tetragonal Fe₂B
functional: revTPSS
enthalpy of formation: -0.36 eV per atom
experiment: formation enthalpy -17 kcal/mol (298 K)

Ge1 Mg1 Mn1 (P4/nmm)
functional: r²SCAN
enthalpy of formation: -0.31 eV per atom

C3 V4 (Cmmm)
functional: r²SCAN
enthalpy of formation: -0.58 eV per atom

Al1 In1 O3 (P6₃/mmc)
functional: HSEsol
enthalpy of formation: -2.45 eV per atom

ZrSnSe4 (Imm2)
functional: r2SCAN+rVV10
enthalpy of formation: -0.95 eV per atom

LaGeBi (Cmcm)
functional: DFT-LDA
enthalpy of formation: -0.76 eV per atom

O1 Se1 Th1 (P4/nmm)
functional: r²SCAN
enthalpy of formation: -3.23 eV per atom

Hf1 Mg1 O3 (R3c)
functional: r²SCAN
enthalpy of formation: -3.44 eV per atom